Simulation summary

* pristine NiSi(010) in the Pnma setting with b as the smallest lattice parameter, surface Ni atom (bonded to 4 Si, and to N of the adsorbate; 0.4 Å above the adsorbate-free surface's top heavy atom) beside intact adsorbed Hf(NEtMe)4, coverage 0.44 per nm²: r2SCAN+rVV10 (remark: the thin slab distorts; the surface is metastable, as it has a lower form) distance from Ni to its nearest bonded Si neighbour 2.25 Å, longest Ni–Si bond 2.42 Å, r(Ni_surf–N_ads) 2.06 Å